We ran DFT (r2SCAN) on Cs2HgSn (Cmcm) (no spin) and found that its average volume per atom is 46.7 Å^3/atom.